Calculated properties

With rVV10, we obtain for TaMo3Se7Te [P3m1] an average DOS within approximately ±0.4 eV of the Fermi level of 0.266 states/eV per atom.

With optB88-vdW, we obtain for substitutional Mo on the Ta site in tetragonal Ta₂Si [I4/mcm] (1 in every 16 substituted) an average DOS within approximately ±0.4 eV of the Fermi level of 0.624 states/eV per atom.

With DFT-r2SCAN, we obtain for orthorhombic Al₃Ni₃PtRu [Amm2] an average DOS within approximately ±0.4 eV of the Fermi level of 0.578 states/eV per atom.

Calculations on Hf substituting for Pt in PtTe2 [P-3m1] (1 in 9) with DFT-HSE06 yield an average DOS within approximately ±0.4 eV of the Fermi level of 0.276 states/eV per atom.

With HISS, we obtain for substitutional Pb on the Sn site (11-fold site) in hexagonal SnPd₂ [P6̄2m] (16.7% Pb-doped) an average DOS within approximately ±0.4 eV of the Fermi level of 0.214 states/eV per atom.

Calculations on substitutional Hg on the Au site in tetragonal Al₄Ga₂AuLa [P4/mmm] (25% Hg-doped) with DFT (LDA) yield an average DOS within approximately ±0.4 eV of the Fermi level of 0.288 states/eV per atom.

Calculations on a neutral vacancy on the N sublattice in orthorhombic Ti₃GeN [Cmcm] (30-atom supercell) with r2SCAN+D3(BJ) yield an average DOS within approximately ±0.4 eV of the Fermi level of 0.592 states/eV per atom.

With rVV10, we obtain for substitutional In on the vanadium site in 1T-VS₂ [P3̄m1] (1 in every 9 substituted) an average DOS within approximately ±0.4 eV of the Fermi level of 0.649 states/eV per atom, a total magnetic moment per cell of 0.000 Bohr magnetons and a largest atomic spin magnetic moment of 0.000 Bohr magnetons.

Calculations on substitutional Hf on the Zr site (11-fold site) in trigonal Bi₂AuZr₆ [P31m] (1 in every 18 substituted) with DFT-HSE06 yield an average DOS within approximately ±0.4 eV of the Fermi level of 0.511 states/eV per atom.

With r2SCAN+rVV10, we obtain for Ni substituting for Co in Fe2CoPt3 [P4/mmm] (12.5% Ni) an average DOS within approximately ±0.4 eV of the Fermi level of 0.682 states/eV per atom, a spin polarisation in the vicinity of the Fermi level of -58.57 %, a total magnetic moment per cell of 75.6 Bohr magnetons and a largest atomic spin magnetic moment of 3.286 Bohr magnetons.

Calculations on Cd substituting for Mg (site 2 of 3) in Ba2Mg4InGa3 [P-4m2] (1 in 16) with DFT-HSE06 yield an average DOS within approximately ±0.4 eV of the Fermi level of 0.514 states/eV per atom.

Calculations on substitutional Cd on the Sb site in tetragonal Bi₂Zr₄Sb [I4̄2d] (1 in every 4 substituted) with DFT-PBEsol yield an average DOS within approximately ±0.4 eV of the Fermi level of 0.734 states/eV per atom.